Simulation summary

* hydroxylated α-cristobalite SiO2(101) with 4.9 single silanols per nm², reaction Fe(CO)5 → Fe(CO)4* + CO (neutral ligand's displacement), 1.63 nm² slab cell: transition-state theory on HSE06-D3(BJ)//r2SCAN+rVV10 (remark: not checked against measurements) base-10 logarithm of the rate constant (s⁻¹) at 300 °C, with the adsorbed state as the initial state -0.6, base-10 logarithm of the rate constant (s⁻¹) at 400 °C, with the adsorbed state as the initial state 1.5